Computed values

GGA-PBEsol gives the band of the antisymmetric Hf-N stretch of N bonded to two C and Hf (mixed with the rock of CH3 bonded to N; symmetric N-C stretch of CH3 bonded to N; one mode per cell) at the reacting site after the step Zn-O-H* + Hf(NMe2)4 → Zn-O-Hf(NMe2)3* + HNMe2 (earlier: ZnMe2 binds at O-H and loses Me as CH4, then H2O replaces the grafted group's Me with OH, releasing CH4) on SiO2(101) (α-cristobalite, 4.9 single silanols/nm²) (simulation cell of 1.6 nm²) (remark: such values missed their lab check in r2SCAN+rVV10; the product may have lower forms) a harmonic wavenumber of 527 cm-1.